DFT results

| Compound | Space group | Functional | Result |
|---|---|---|---|
| Sc2HfFe | Cmcm | r²SCAN | nearest-neighbour bond length d(Hf–Fe) 2.56 angstrom; nearest-neighbour bond length d(Sc–Fe) 2.71 angstrom |
| Sr5Ga5Bi | P-6m2 | r²SCAN | Ga–Ga nearest-neighbor distance 2.68 angstrom; nearest-neighbour bond length d(Sr–Ga) 3.28 angstrom; nearest-neighbour bond length d(Sr–Bi) 3.34 angstrom |
| C10H7Br2NO2 | P-1 | r2SCAN+rVV10 | nearest-neighbour bond length d(H–N) 1.02 angstrom; nearest-neighbour bond length d(C–H) 1.08 angstrom; nearest-neighbour bond length d(C–O) 1.23 angstrom; nearest-neighbour bond length d(C–N) 1.35 angstrom; C–C nearest-neighbor distance 1.38 angstrom; nearest-neighbour bond length d(C–Br) 1.89 angstrom |
| Rb2PbHf3O8 | R3m | r²SCAN | nearest-neighbour bond length d(Hf–O) 2.02 angstrom; nearest-neighbour bond length d(Pb–O) 2.22 angstrom; nearest-neighbour bond length d(Rb–O) 2.68 angstrom |
| V2NiRh3 | Cmmm | r²SCAN | nearest-neighbour bond length d(V–Rh) 2.57 angstrom; nearest-neighbour bond length d(Ni–Rh) 2.61 angstrom |
| BaSr3Zn3 | R-3m | r²SCAN | Zn–Zn nearest-neighbor distance 2.50 angstrom; nearest-neighbour bond length d(Sr–Zn) 3.31 angstrom; nearest-neighbour bond length d(Ba–Zn) 3.53 angstrom |
| Co2HfGe | Cmcm | r²SCAN | nearest-neighbour bond length d(Co–Ge) 2.40 angstrom; nearest-neighbour bond length d(Co–Hf) 2.73 angstrom |
| SiH2Br6 | C2/c | r2SCAN+rVV10 | nearest-neighbour bond length d(H–Br) 1.46 angstrom; nearest-neighbour bond length d(Si–Br) 2.20 angstrom |
| Sr2Pd4AgGa3 | P-4m2 | r²SCAN | nearest-neighbour bond length d(Pd–Ga) 2.48 angstrom; nearest-neighbour bond length d(Pd–Ag) 2.67 angstrom; nearest-neighbour bond length d(Sr–Pd) 3.32 angstrom |
| NiCu | R-3m | r²SCAN | Ni–Ni nearest-neighbor distance 2.44 angstrom; Cu–Cu nearest-neighbor distance 2.49 angstrom |
| ScHfPt4Al2 | P-6m2 | r²SCAN | nearest-neighbour bond length d(Pt–Al) 2.55 angstrom; nearest-neighbour bond length d(Hf–Pt) 2.82 angstrom; nearest-neighbour bond length d(Sc–Pt) 2.83 angstrom |
| CaRh2Ga2B | P4/mmm | r²SCAN | nearest-neighbour bond length d(Rh–B) 2.06 angstrom; Ga–Ga nearest-neighbor distance 2.51 angstrom; nearest-neighbour bond length d(Ca–B) 2.82 angstrom |
| NiFe2Br6Cl2 | P-3 | r2SCAN+U+rVV10 | nearest-neighbour bond length d(Fe–Cl) 2.14 angstrom; nearest-neighbour bond length d(Fe–Br) 2.39 angstrom; nearest-neighbour bond length d(Ni–Br) 2.56 angstrom |
| Ba2SrRe2O9 | R-3m | r²SCAN | nearest-neighbour bond length d(Re–O) 1.83 angstrom; nearest-neighbour bond length d(Sr–O) 2.71 angstrom; nearest-neighbour bond length d(Ba–O) 2.81 angstrom |
| HfTaIr2 | P4/mmm | r²SCAN | nearest-neighbour bond length d(Ta–Ir) 2.77 angstrom; nearest-neighbour bond length d(Hf–Ir) 2.86 angstrom |
| Sc3Ni8Ge | R3m | r²SCAN | Ni–Ni nearest-neighbor distance 2.38 angstrom; nearest-neighbour bond length d(Ni–Ge) 2.57 angstrom; nearest-neighbour bond length d(Sc–Ni) 2.70 angstrom |